DFT results

## Sr2AgO4 in I4/mmm
DFT-PBEsol results
c33: 244.7 GPa
c44: 51.11 GPa
Hill-averaged Poisson ratio: 0.283
isotropic aggregate V_P: 5.781 km/s
transverse wave speed c_T in a polycrystalline solid: 3.180 km/s
θ_D from elastic constants: 435.6 K

## tetragonal ScZrTaO₆ in #102, +1.2% biaxial strain in the (001) plane
HSE06+BSE results
binding energy E_b of the lowest-energy direct exciton: 0.518 eV
refractive index n at 589 nm with electron-hole interaction: 2.279